Relaxed structures from a DFT study of the gas-phase ligand exchange TaH3Cl2 + BH3 → TaH4Cl + BH2Cl

They can include metastable forms and fragments. Learned potentials proposed many of the starting structures.

The reactants' complex (1 B, 2 Cl, 6 H and 1 Ta atoms, singlet), relaxed in ωB97X-D3(BJ):
10
pbc="F F F"
Ta 0.15 0.136 0.786
Cl -0.191 2.392 1.015
Cl 0.713 -0.337 2.959
H -1.159 -0.97 1.095
H 0.051 -1.186 -0.687
H 1.749 -0.468 0.45
B -0.272 -0.156 -1.356
H -0.489 -0.363 -2.503
H 0.678 0.638 -1.089
H -1.229 0.313 -0.669
